DFT results

## Q³ α-cristobalite SiO2(101) surface (4.9 SiOH nm⁻²), band of the Si-O stretch of OH bonded to Si (mixed with the motion of the slab's own bonds; the lower in wavenumber of 2 such; one mode per cell) at the reacting site after the step O-H* + HfCl4 → O-HfCl3* + HCl, 1.6 nm² cell
GGA-PBEsol results
remark: not checked against measurements; the product may have lower forms; rough, from few k-points
total in-plane IR intensity per cell (both components added): 120 km/mol

## Si(100)-(2×1):H with one H bonded to each Si of every dimer, band of the antisymmetric Si-Cl stretch of Cl bonded to Si (one mode per cell) at the reacting site after the step Si-H* + Si(nPr)Cl3 → Si-Si(nPr)Cl2* + HCl, 1.2 nm² cell
r²SCAN+rVV10 results
remark: not checked against measurements; this method's intensities are noisy on Si and Ge, and weak ones by twofold or more; the product may have lower forms
IR intensity per cell with the field normal to the surface: 3.4 km/mol